DFT results

We ran DFT-PBE on tetragonal BaLi₂SnSe₄ (I4̄) and found that its density is 4.085 g/cc and its ⟨d_NN⟩ is 2.640 Å.